| Formula | Space group | Theory | Remark | max. Γ phonon freq. (computed cell) [cm^-1] | E<sub>mix</sub> (ref. NaCuS and LiCuS, both P63/mmc) [meV/atom] |
|---|---|---|---|---|---|
| NaLi<sub>3</sub>Cu<sub>4</sub>S<sub>4</sub> (sodium lithium copper sulfide) | C2/m | HSE12s | doubtful: this method may have relaxed the cell to another structure than the given one | 367.1 | 2.911 |